{"compound": "tungsten telluride", "space_group": "P-6m2", "method": "DFT (r2SCAN)", "Kurtz–Perry effective second-harmonic generation coefficient dKP [pm/V]": 4.83, "largest second-harmonic generation d coefficient for all-parallel polarisations [pm/V]": 7.00, "Miller's delta [pm/V]": 0.002}
{"compound": "Ba12Cl5F19", "space_group": "P-62m", "method": "DFT (r2SCAN)", "Kurtz–Perry effective second-harmonic generation coefficient dKP [pm/V]": 0.09, "largest second-harmonic generation d coefficient for all-parallel polarisations [pm/V]": 0.13, "Miller's delta [pm/V]": 0.021}